DFT results

Crystal  Space group  Method  Volume [Å³/atom]
KTa2O5  Cmmm  r²SCAN+rVV10  12.3